{"compound": "4H-silicon carbide", "system": "F_i-F_C associate, on the quasi-cubic site of C, net spin 1 μB at charge +1 and 0 μB at charge 0", "method": "r2SCAN", "remark": "such barriers missed their lab check, and real ones can be far lower", "classical thermal barrier for electron capture from the 1D configuration-coordinate model, starting charge state +1 [eV]": 0.09, "electron capture barrier from Marcus theory (initial charge state +1) [eV]": 0.08}
{"compound": "amorphous In-Ga mixed oxide with a molar In-to-Ga ratio of 1:2", "system": "O atom (of a hydroxyl; neighbours Ga at 1.92 Å (which has 5 O), Ga at 2.04 Å (5 O); H at 0.973 Å; 0.97 Å from the defect) at interstitial H (charge +1; as a hydroxyl; nearest metals Ga at 2.4 Å, Ga at 2.4 Å, Ga at 2.7 Å, Ga at 2.8 Å and Ga at 3.0 Å), 1 eV broadening, energy scale calibrated to ZnO's measured peak", "method": "r2SCAN with half a core hole", "remark": "not checked against measurements; a learned potential made the glass; includes a lasting rearrangement of the glass", "σ_peak (O K-edge absorption, 1st of 3 peaks) [Mb]": 1.25, "oxygen K-edge photoabsorption cross section at peak 2 of 3 [Mb]": 1.26, "peak absorption cross section σ_peak at the oxygen K edge (3rd peak out of 3) [Mb]": 0.46}